Simulation summary

Zr$_{6}$CON [P4$_{2}$nm] by r2SCAN meta-GGA → zirconium 4d density of states at the Fermi energy per eV per zirconium atom 0.59, carbon 2p density of states at the Fermi energy per eV per carbon atom 0.12, oxygen 2p density of states at the Fermi energy per eV per oxygen atom 0.069, nitrogen 2p density of states at the Fermi energy per eV per nitrogen atom 0.079
Y$_{6}$Sb$_{3}$As$_{2}$Se [C2/m] by r2SCAN+rVV10 → yttrium 4d density of states at the Fermi energy per eV per yttrium atom 0.28, antimony 5s density of states at the Fermi energy per eV per antimony atom 0.001, antimony 5p density of states at the Fermi energy per eV per antimony atom 0.067, arsenic 4s density of states at the Fermi energy per eV per arsenic atom 0.001, arsenic 4p density of states at the Fermi energy per eV per arsenic atom 0.049, selenium 4p density of states at the Fermi energy per eV per selenium atom 0.038